DFT results

Task: estimate the r²SCAN+D3(BJ)-ATM result for a (010)-oriented surface of SrRh2B2 (Fddd, orthorhombic) (7.0 Å thin film).
Answer: calculated electronic band gap 0.0 eV

Task: estimate the hybrid DFT (HSE06) result for a (001)-oriented surface of Ca2AgGaN (P21/m, monoclinic) (7.4 Å thin film).
Answer: calculated electronic band gap 0.0 eV

Q: What does r²SCAN+rVV10 give for the (001) surface of Tl2CO3 (C2/m) (12.8 Å film)?
A: The calculated electronic band gap is 3.0 eV.

Task: estimate the MN12-L result for Na5CuAs2 (C2/m).
Answer: calculated electronic band gap 0.9 eV

Task: estimate the hybrid DFT (HSE06) result for Rh2ZnIn2 (P4/mbm, tetragonal).
Answer: calculated electronic band gap 0.0 eV

Q: What does hybrid DFT (HSE06) give for the (100) surface of YPd7Si2 (I4/mmm) (8.0 Å film)?
A: The calculated electronic band gap is 0.0 eV.

Task: estimate the hybrid DFT (HSE06) result for a (001) film of LaRhAl2 (about 11 Å thick (on the ordered crystal's own axes), with Ga for the outermost Al).
Answer: calculated electronic band gap 0.0 eV

Q: What does SCAN+rVV10 give for a (11-20) film of Ba2AuCu (about 9 Å thick)?
A: The calculated electronic band gap is 0.0 eV.

Task: estimate the r²SCAN+rVV10+SOC result for Ba4Sn2Bi5 (P2/m, monoclinic).
Answer: calculated electronic band gap 0.0 eV

Q: What does r²SCAN+SOC give for Lu2Cu2In (P4/mbm)?
A: The calculated electronic band gap is 0.0 eV.

Task: estimate the DFT (r2SCAN) result for the (11-20) surface of Hf2PtNiSi2 (R3m) (6.3 Å film).
Answer: calculated electronic band gap 0.0 eV

Q: What does HISS+SOC give for a (100)-oriented surface of α-sodium monouranate (14.2 Å thin film)?
A: The calculated electronic band gap is 4.2 eV.